LiCaRuGa3 in R3m; LDA (remark: doubtful: it includes the strain energy of another functional's geometry); formation enthalpy: -0.39 eV per atom
triclinic Ag2HgCl3I in P1; PET-OMat-S (machine-learned potential); formation enthalpy: -0.61 eV per atom
cubic Ni4AlGe3 in Im-3m; RPA@r2SCAN; formation enthalpy: -0.13 eV per atom
cubic Laves phase TiCo2; RPA@r2SCAN; formation enthalpy: -0.22 eV per atom
orthorhombic LaCoRh in Imma; PET-OMat-S (machine-learned potential) (remark: not the ground state); formation enthalpy: -0.38 eV per atom
fergusonite LuNbO4; MACE-MPA-0 (machine-learned potential); formation enthalpy: -3.30 eV per atom
tetragonal Cu2GaBTe4 in I-4; r2SCAN; formation enthalpy: -0.11 eV per atom
orthorhombic Cs2AuI in Cmcm; PBEsol; formation enthalpy: -0.93 eV per atom
K3NaH2O2Cl2 in Pm; HSE06 (remark: doubtful: it includes the strain energy of another functional's geometry); formation enthalpy: -1.62 eV per atom
Hf2Ti2N4SO in Amm2; SCAN; formation enthalpy: -1.96 eV per atom
tetragonal SnAgIn in P4/nmm; WC (remark: doubtful: it includes the strain energy of another functional's geometry); formation enthalpy: 0.01 eV per atom
cubic Sr3PbS4 in Pm-3m; LDA; formation enthalpy: -2.03 eV per atom
rhombohedral AgTaF6 in R-3m; LDA; formation enthalpy: -2.82 eV per atom
scheelite-type YVO4 in I41/a; r2SCAN; formation enthalpy: -3.31 eV per atom
Ti6W3NiPd2 in Immm; SevenNet-l3i5 (machine-learned potential); formation enthalpy: -0.34 eV per atom
trigonal TaHfS3Se in P3m1; LDA (remark: doubtful: it includes the strain energy of another functional's geometry); formation enthalpy: -1.38 eV per atom